DFT results

reaction Ru(Cp)* → Ru* + (Cp)* on Ru/Si-terminated CsCl-type RuSi(110) by harmonic transition-state theory on optB88-vdW//rev-vdW-DF2 (remark: the same calculation in rev-vdW-DF2 missed its lab check on barriers) -> decadic logarithm of the forward rate coefficient in s⁻¹ at 200 °C -6.7, decadic logarithm of the forward rate coefficient in s⁻¹ at 300 °C -3.3, decadic logarithm of the forward rate coefficient in s⁻¹ at 400 °C -1.0, common logarithm of the rate constant of the back reaction in s⁻¹ per site, at 300 °C and unit coverages 11.9
the reaction BH2Cl* → BHCl* + H* on W(110) by optB88-vdW//rev-vdW-DF2 (remark: the same calculation in rev-vdW-DF2 missed its lab check) -> activation energy from the adsorbed reactant 0.49 eV, apparent activation energy relative to the gas-phase reactant -2.21 eV
Cu2O(100) with 5.6 bridging OH per nm² (a model of copper's native oxide), reaction O-H* + HfCp(OMe)3 → O-Hf(C5H5)(OMe)2* + MeOH (HfCp(OMe)3 = (cyclopentadienyl)trimethoxohafnium), 1.43 nm² cell by rev-vdW-DF2//r2SCAN+rVV10 (remark: not checked against measurements) -> reaction energy to the adsorbed products, relative to the separated reactants -1.26 eV, reaction energy including product desorption, relative to the separated reactants -0.77 eV, E_des of the gaseous product 0.49 eV
gas-phase reaction ZrCpMe3 → ZrCpMe2 + Me by PBE0-D3(BJ) -> Zr-C bond length to the leaving ligand in the reactant 2.234 angstrom, Σ(Wiberg-Mayer bond orders) to the leaving ligand 0.85, relaxed force constant of the breaking bond 171 N/m, QTAIM charge of the leaving ligand in the reactant -0.57 e, unrelaxed electronic dissociation energy 355 kJ mol⁻¹